Computed values

With PBE+D3, we obtain for a sheet of AlGa5Se6 (remark: doubtful: it includes the strain energy of another functional's geometry) an energy of mixing from GaSe and AlSe as such sheets of -4.711 meV/atom.